Computed values

[HISS] AlN (aluminum nitride), C_N-Va_Al complex, net spin 0 μB at charge 0 and 1 μB at charge -1, in a metastable form at charge 0 (remark: one charge is never the lowest (negative U); the same atoms are lower as another defect; a lower electronic state was found; such values missed their lab check): free-to-bound emission linewidth at 0 K (electron capture in charge state 0) = 0.52 eV
[DD-r2SCAN] alpha-alumina, F_O-H_i complex, net spin 1 μB at charge +3 and 0 μB at charge +2, in a metastable form at charge +3 (remark: the pair isn't bound at some charges; such values missed their lab check): free-to-bound emission linewidth at 0 K (electron capture in charge state +3) = 0.83 eV
[DD-r2SCAN] InGaZnO4 [P2/m], N on O's site next to a vacancy of Zn, with its cations ordered, on the O site with 2 Ga + 2 Zn neighbours at a mean 1.99 Å, net spin 2 μB at charge +1 and 1 μB at charge 0 (remark: one charge is never the lowest (negative U); such values missed their lab check): full width at half maximum of the emission band at 0 K for hole capture at charge 0 = 0.55 eV
[DD-r2SCAN] 4H-silicon carbide, Mg_Si-Si_C complex, on the quasi-cubic site of C and the quasi-cubic site of Si, net spin 1 μB at charge +1 and 0 μB at charge 0, in a metastable form at charge +1 (remark: one charge is never the lowest (negative U); such values missed their lab check): free-to-bound emission linewidth at 0 K (electron capture in charge state +1) = 0.32 eV
[r2SCAN] Si2N2O [Cmc21], Cr on Si's site, net spin 2 μB at charge 0 and 3 μB at charge -1 (remark: such values missed their lab check): free-to-bound emission linewidth at 0 K (electron capture in charge state 0) = 0.60 eV, full width at half maximum of the emission band at 0 K for hole capture at charge -1 = 0.60 eV
[HSE06] BN [F-43m], N on B's site, net spin 1 μB at charge -1 and 0 μB at charge -2, in a metastable form at charge -1 (remark: such values missed their lab check): full width at half maximum of the emission band at 0 K for hole capture at charge -2 = 0.57 eV
[HISS] tetragonal strontium titanate [No. 140], Tc_Ti, net spin 1 μB at charge +2 and 2 μB at charge +1 (remark: depends on the cell's size; may include a distortion of the host itself; such values missed their lab check): free-to-bound emission linewidth at 0 K (electron capture in charge state +2) = 0.59 eV
[DD-r2SCAN] bixbyite indium oxide, Va_In-F_i complex, on the In site with 6 O neighbours at a mean 2.19 Å, net spin 2 μB at charge 0 and 1 μB at charge -1 (remark: the same atoms are lower as another defect; one charge is never the lowest (negative U); the host also self-traps holes; such values missed their lab check): full width at half maximum of the emission band at 0 K for hole capture at charge -1 = 0.47 eV
[r2SCAN] monoclinic HfO2 [P21/c], C on O's site next to a vacancy of O, on the O site with 3 Hf neighbours at a mean 2.08 Å and the O site with 3 Hf neighbours at a mean 2.08 Å, net spin 1 μB at charge +3 and 0 μB at charge +2, in a metastable form at charge +2 (remark: it has rearranged away from the named sites; one charge is never the lowest (negative U); such values missed their lab check): free-to-bound emission linewidth at 0 K (electron capture in charge state +3) = 0.45 eV
[DD-r2SCAN] InP (indium phosphide), Sb_In, net spin 0 μB at charge +2 and 1 μB at charge +1 (remark: such values missed their lab check): free-to-bound emission linewidth at 0 K (electron capture in charge state +2) = 0.20 eV, full width at half maximum of the emission band at 0 K for hole capture at charge +1 = 0.19 eV
[HSE06] C [Fd-3m], Cl on C's site, net spin 3 μB at charge 0 and 2 μB at charge -1 (remark: the spin is unsure; such values missed their lab check): free-to-bound emission linewidth at 0 K (electron capture in charge state 0) = 0.36 eV, full width at half maximum of the emission band at 0 K for hole capture at charge -1 = 0.36 eV
[DD-r2SCAN] diamond-cubic Ge [Fd-3m], In on Ge's site next to In on Ge's site, net spin 1 μB at charge -1 and 0 μB at charge -2 (remark: the pair isn't bound at some charges; such values missed their lab check): full width at half maximum of the emission band at 0 K for hole capture at charge -2 = 0.10 eV
[HISS] ZnO (zinc oxide), N_O-Va_Zn complex, net spin 1 μB at charge 0 and 2 μB at charge -1, in a metastable form at charge 0 (remark: one charge is never the lowest (negative U); may be a broken-symmetry spin state; such values missed their lab check): free-to-bound emission linewidth at 0 K (electron capture in charge state 0) = 0.48 eV
[HSE06] A-type lanthanum oxide, Cr_La, net spin 1 μB at charge +2 and 2 μB at charge +1 (remark: such values missed their lab check): free-to-bound emission linewidth at 0 K (electron capture in charge state +2) = 0.53 eV
[DD-r2SCAN] cubic Y2O3 [Ia-3], Ni on Y's site, on the Y site with 6 O neighbours at a mean 2.28 Å, net spin 1 μB at charge -2 and 0 μB at charge -3, in a metastable form at charge -3 (remark: it has rearranged away from the named sites; the host also self-traps holes; such values missed their lab check): full width at half maximum of the emission band at 0 K for hole capture at charge -3 = 0.48 eV
[DD-r2SCAN] Si (silicon), Sn_Si-Te_Si complex, net spin 0 μB at charge +2 and 1 μB at charge +1 (remark: such values missed their lab check): free-to-bound emission linewidth at 0 K (electron capture in charge state +2) = 0.05 eV, full width at half maximum of the emission band at 0 K for hole capture at charge +1 = 0.07 eV